[r2SCAN on HSE06 geometries] MgO [Fm-3m], Ga on Mg's site next to interstitial H, charge +1, spin 1/2, about C4v symmetry, nucleus: Mg with 6 O at 2.04 to 2.20 Å and 1 H at 2.28 Å, 2.28 Å from the atom with the most spin, mean of 4 alike (remark: this charge is never the stable one; the isotropic part lacks core polarization): isotropic HFCC of magnesium-25 = 0.56 MHz, anisotropic ²⁵Mg hyperfine coupling constant b (A∥ = a + 2b) = -0.13 MHz